Computed values

With PET-OMat-S (machine-learned potential), we obtain for BaCaZn2Sn2 (Imm2) a maximum zone-centre vibrational frequency of the computational cell of 193.1 1/cm.
With B1WC, we obtain for the point defect Co_Hg in HgTe (P3₂21) (1 in 12) a total magnetic moment per cell of 3 μB and a max. atomic spin moment ms of 2.412 μB.
Calculations on a neutral Fe-on-Al antisite (site 2 of 2) in LaFeAl2O6 (R3) (40-atom cell) with LDA (remark: not the ground state) yield a calculated largest energy gap near the Fermi level of 0.422 eV and a calculated energy of the lowest unoccupied state relative to the highest occupied state of 0.422 eV.
Calculations on the (100) face of CaScSe₂ (P4/nmm) (4.0 Å film) with r²SCAN+rVV10 yield a vacuum work function of 2.59 eV.
With r2SCAN, we obtain for the (100) surface of IrRh (Pmmn) (12.1 Å film) (remark: doubtful) a density of states N(E) averaged over approximately EF ± 0.2 eV of 1.294 states/eV per atom.
With HSEsol, we obtain for the (001) face of Na₂HgF₄ (C2/m) (15.3 Å film) a conduction band minimum below the vacuum level of 3.57 eV.
With r2SCAN, we obtain for the neutral point defect Vac_N (site 1 of 6) in HfZr₄NbN₆ (P3m1) (36-atom cell) an average outward breathing displacement of the defect's nearest neighbours of 0.048 Å and a largest atomic shift in the host crystal of 0.089 Å.
Calculations on HfTeSe₄ (P2/m) with HSE06+D3(BJ) yield a calculated VBM–CBM gap of 1.18 eV.